Computed values

tetragonal WCu₈ [I4/mmm]
functional: PET-OMat-S (machine-learned potential)
remark: without LO-TO splitting
highest Γ-point phonon frequency: 259 cm⁻¹